Simulation summary

When a sheet of GeP (space group C2/m) (1 layer) is calculated with LDA, the hole mass (harmonic mean over directions) is 0.547 m_e.
We ran PBEsol on a sheet of NbSe₂Br₂ (space group P1̄) (2 layers thick) (remark: doubtful) and found that its hole mass (harmonic mean over directions) is 3.379 m_e.
When ordered Sn₀.₅Ge₀.₅F₂ (space group C222₁) is calculated with GLLB-SC, the hole mass (harmonic mean over directions) is 1.607 m_e.
We ran optB86b-vdW on ordered MgSn₀.₅Si₀.₂₅Ge₀.₂₅N₂ (space group P1) (remark: doubtful) and found that its hole mass (harmonic mean over directions) is 0.756 m_e.
We ran PBE on YInScAlN₄ (space group P2/m) (remark: doubtful) and found that its hole mass (harmonic mean over directions) is 0.694 m_e.
When InGaAl₄P₆ (space group C222) is calculated with PBE+D3, the hole mass (harmonic mean over directions) is 0.300 m_e.
When BiSbAsPO₈ (space group Pm) is calculated with LDA, the hole mass (harmonic mean over directions) is 0.904 m_e.
When K₂AgBi (space group Cmcm) is calculated with PBE, the hole mass (harmonic mean over directions) is 1.260 m_e.
We ran r2SCAN+rVV10 on a sheet of brucite-type CdH₂O₂ (4 layers thick) (remark: doubtful) and found that its hole mass (harmonic mean over directions) is 1.055 m_e.
We ran r2SCAN+rVV10 on ordered W₀.₅Mo₀.₅O₃ (space group Pmn2₁) and found that its hole mass (harmonic mean over directions) is 1.748 m_e.
When CsGaTeS (space group Cc) is calculated with PBE, the hole mass (harmonic mean over directions) is 1.595 m_e.
When Al₂In₄P₂As₃Sb (space group P1) is calculated with PBEsol+D3, the hole mass (harmonic mean over directions) is 0.136 m_e and the energy of mixing from Al6P2As3Sb and In6P2As3Sb in the Cm structure is -7.046 meV/atom.
When Rb2KAsCl3F3 (space group Fmm2) is calculated with PBEsol (remark: doubtful), the hole mass (harmonic mean over directions) is 4.384 m_e.
When In₂AlPSb₂ (space group Cm) is calculated with PBE+D3(BJ), the hole mass (harmonic mean over directions) is 0.083 m_e.
When Sn₂PbMg₃Se₆ (space group C2/m) is calculated with PBE, the hole mass (harmonic mean over directions) is 0.231 m_e, the shear modulus (Hill average) is 28.27 GPa, the Young's modulus (Hill average) is 72.23 GPa, the highest zone-centre vibration of the computed cell is 216.8 cm⁻¹, the energy of mixing from PbMgSe2 and SnMgSe2 in the R-3m structure is 0.610 meV/atom and the Poisson's ratio (Hill average) is 0.277.
When ordered Mo₀.₇₅W₀.₂₅Se₀.₅Te₁.₅ (space group Pmm2) is calculated with PBE (remark: doubtful), the hole mass (harmonic mean over directions) is 0.725 m_e.
When ordered In₀.₂₅Al₀.₅Ga₀.₂₅P (space group Cm) is calculated with PBE, the hole mass (harmonic mean over directions) is 0.332 m_e, the highest zone-centre vibration of the computed cell is 415.8 cm⁻¹ and the energy of mixing from InGa3P4 and InAl3P4 in the Cm structure is 0.923 meV/atom.
We ran PBE on ordered In₁.₅Al₀.₅O₃ (space group R3) (remark: doubtful) and found that its hole mass (harmonic mean over directions) is 1.748 m_e.
When MgCdO2 (space group P3m1) is calculated with PBEsol, the hole mass (harmonic mean over directions) is 0.636 m_e.
When CdSnS₂ (space group R3m) is calculated with PBE+D3, the hole mass (harmonic mean over directions) is 0.420 m_e.
When diphosphorus trisulfide (space group P1̄) is calculated with GLLB-SC, the hole mass (harmonic mean over directions) is 1.050 m_e.
When ordered Sn₀.₂Si₀.₃Ge₀.₅C (space group C2) is calculated with r2SCAN, the hole mass (harmonic mean over directions) is 0.409 m_e and the energy of mixing from SnSi4C5 and SnGe4C5 in the I-4m2 structure is 9.510 meV/atom.
We ran PBE+D3(BJ) on WTeSe (space group C2/m) (remark: doubtful) and found that its hole mass (harmonic mean over directions) is 1.071 m_e.
We ran RPBE on ordered In₀.₅Al₀.₁₂₅Ga₀.₃₇₅P (space group P3m1) and found that its hole mass (harmonic mean over directions) is 0.275 m_e.